* La4CuZn (110) in P4/mmm, #123, thickness t = 7.9 Å: DFT-r2SCAN electron work function 2.76 eV
* Sr2B2S5 in P1, Ag substituting for Sr (8-fold site), 1 in 8: DFT-HSE06 unit-cell parameter a 5.243 Å, length of lattice vector b 6.190 Å, cell parameter along the c axis 8.248 Å, average distance from the impurity site to the 8 nearest atoms 2.925 Å, relative change in volume per atom -3.076 %
* Fe6BSiGe in P-6, #174: PBEsol+SOC theoretical band gap 0.00 eV
* MgLaSn in P6_3/mmc, #194, neutral C interstitial, 36-atom simulation cell: DFT (LDA) D(E) averaged from about 0.4 eV below to about 0.4 eV above E_F 0.470 states/eV per atom
* MgRu2Ge2 in I4/mmm, #139, Li atom occupying a Mg lattice site, 1 of 5 replaced: DFT-r2SCAN substitution energy E_sub 0.26 eV
* Sb6STe8 in Cm, #8, isolated sheet, thickness 1 layer: MS0 (remark: doubtful: it includes the strain energy of another functional's geometry) formation energy from the elements -0.09 eV atom⁻¹
* wurtzite-stannite copper zinc silicon sulfide, Nb atom occupying a Si lattice site, 1 of 4 replaced: DFT-HSE06 theoretical widest gap in the density of states around E_F 1.389 eV, theoretical energy gap between occupied and unoccupied states 1.389 eV, cell spin magnetic moment 1 Bohr magnetons, highest spin magnetic moment among all atomic sites 0.646 Bohr magnetons; vs experiment: undoped Cu2ZnSiS4 (orthorhombic, wurtzite-derived, Pmn21): band gap 3.25 eV
* Al6PAs5 in P-4m2, #115, neutral As vacancy (site 1 of 3), 48-atom simulation cell: PBEsol+D3 theoretical energy gap between occupied and unoccupied states 0.000 eV
* Au4AgCu2 in Pbam, #55: DFT-HSE06 D(E) averaged from about 0.4 eV below to about 0.4 eV above E_F 0.257 states/eV per atom
* Ba3Hf2MnO9 in P-3m1, #164, neutral Cu interstitial, 30-atom cell, μ_i = μ_i(pure element): DFT-HSE06 (remark: doubtful: it includes the strain energy of another functional's geometry) formation enthalpy 3.59 eV
* NbPtS4 in P2/m, #10: DFT (LDA) V/N 18.2 Å^3/atom
* pyrite-type PdN2 in Pa-3, neutral Li interstitial, 48-atom cell, Pd-rich: TM (remark: doubtful: it includes the strain energy of another functional's geometry) formation enthalpy -0.01 eV